{"formula": "anatase TiO2(001) with a terminal hydroxyl coverage of 4.7 OH/nm²", "case": "reaction O-H* + SiH3(NiPr2) → O-SiH3* + HNiPr2 (first ligand exchange), 1.28 nm² simulation cell", "xc": "RPBE//r2SCAN+rVV10", "remark": "r2SCAN+rVV10 missed its lab check on barriers; a barrierless path may exist; a higher saddle may lie on the way; the saddle covers only a later part of the step", "activation barrier relative to the start of the reaction pathway [eV]": 0.11, "transition state energy with respect to the isolated reactants [eV]": 0.24, "overall kinetic barrier for reaction and desorption (largest cumulative climb between any state and a later one) [eV]": 0.24}